Calculations on a free-standing (111) slab of polar orthorhombic (Pca21) ZrO2 with 5 cation layers (bulk P along [001], NH-substituted surfaces (2 O replaced per 46 Å² on each)) with r2SCAN+rVV10 (remark: not checked against measurements) yield a d_avg(NH2–cation) for 2-fold coordination at the negative polar surface of 2.32 angstrom, a mean net charge from Bader analysis of NH2 with 2 cation neighbours on the polarisation's negative face of -0.64 e, an average M–O_2c bond length on the negative polar face of 2.00 angstrom, a ⟨q_Bader⟩ of O bound to 2 cations at the P− face of -1.28 e, an average M–O_3c bond length on the negative polar face of 2.16 angstrom and a ⟨q_Bader⟩ of O bound to 3 cations at the P− face of -1.34 e. Calculations on the adsorbed product of the step Ga-O-H* + Hf(NMe2)4 → Ga-O-Hf(NMe2)3* + HNMe2 (earlier: GaMe3 binds at O-H and loses Me as CH4, then H2O replaces the grafted group's Me with OH, releasing CH4 (twice)) on α-cristobalite SiO2(101) slab with single (Q3) silanols at a coverage of 4.9 nm⁻² (0.61 nm⁻² coverage) with r2SCAN on r2SCAN+rVV10 geometries (remark: the product may have lower forms) yield a ΔVL on adsorption with respect to the adsorbate-free substrate of -0.63 eV.